DFT results

tetragonal (P4mm) BaTiO$_{3}$(001) sandwiched between short-circuited Pt(001) electrodes, 17 cation planes thick, ending in TiO2, fcc Pt strained to fit the film, abrupt single-domain model, with Sn in place of all the outermost cations at its top interface, polarized toward the top interface by PBEsol with a finer k-mesh on r²SCAN+rVV10 geometries (remark: the same calculation in HSE06 missed its lab check) → electron barrier Φ$_{e}$ at the interface with negative bound polarization charge 0.36 eV, n-type Schottky barrier with polarisation pointing towards the interface 1.39 eV, hole Schottky barrier height with polarization pointing away from the interface 1.49 eV, depth of the valence-band maximum below the electrode Fermi level (P toward the interface) 0.45 eV
zero-bias (short-circuit) wurtzite GaN(0001) capacitor with two VO$_{2}$-terminated SrVO$_{3}$(001) contacts, 8 cation planes thick, cubic perovskite SrVO3 strained to fit the film, abrupt single-domain model by LDA on r²SCAN+rVV10 geometries (remark: the same calculation in HSE06 missed its lab check; an electrode reconstructed; sensitive to spin; a band edge is near the Fermi level in r2SCAN+rVV10, so carriers may spill into the film; in GaN, electron barriers came out too high and hole barriers too low) → electron barrier Φ$_{e}$ at the interface with negative bound polarization charge 1.28 eV, n-type Schottky barrier with polarisation pointing towards the interface -0.19 eV, hole Schottky barrier height with polarization pointing away from the interface 0.70 eV, depth of the valence-band maximum below the electrode Fermi level (P toward the interface) 2.17 eV
a shorted capacitor of wurtzite Al0.67Sc0.33N (0001) on Mo(110) and under W(110), 8 cation planes thick, ordered alloy with zigzag chains of the rarer cation, bcc Mo and bcc W strained to fit the film, abrupt single-domain model, polarized toward the top interface by TASK on r²SCAN+rVV10 geometries (remark: the same calculation in HSE06 missed its lab check) → electron barrier Φ$_{e}$ at the interface with negative bound polarization charge 1.43 eV, n-type Schottky barrier with polarisation pointing towards the interface 1.88 eV, hole Schottky barrier height with polarization pointing away from the interface 2.57 eV, depth of the valence-band maximum below the electrode Fermi level (P toward the interface) 2.12 eV
shorted capacitor of wurtzite Al0.67Sc0.33N (0001) on Pt(111) and under Hf-ended HfN(111), 8 cation planes thick, ordered alloy with zigzag chains of the rarer cation, fcc Pt and rock-salt HfN strained to fit the film, abrupt single-domain model, polarized toward the top interface by r²SCAN+rVV10 (remark: the same calculation in HSE06 missed its lab check) → electron barrier Φ$_{e}$ at the interface with negative bound polarization charge 1.65 eV, n-type Schottky barrier with polarisation pointing towards the interface 0.33 eV, hole Schottky barrier height with polarization pointing away from the interface 1.33 eV, depth of the valence-band maximum below the electrode Fermi level (P toward the interface) 2.64 eV
a shorted capacitor of polar (Pca21) HfO2 (001) between Ti-ended TiN(111) electrodes, 8 cation planes thick, rock-salt TiN strained to fit the film, abrupt single-domain model, polarization counted from cubic fluorite, with 1/2 O removed and 1/2 N added for each outermost cation at its top interface, polarized toward the top interface by HSE06 band edges on the r²SCAN+rVV10 line-up (remark: this method missed its lab check; a band edge is near the Fermi level in r2SCAN+rVV10, so carriers may spill into the film; electrons in the film probably pin an interface's barrier) → electron barrier Φ$_{e}$ at the interface with negative bound polarization charge 1.46 eV, n-type Schottky barrier with polarisation pointing towards the interface 0.68 eV, hole Schottky barrier height with polarization pointing away from the interface 4.64 eV, depth of the valence-band maximum below the electrode Fermi level (P toward the interface) 5.42 eV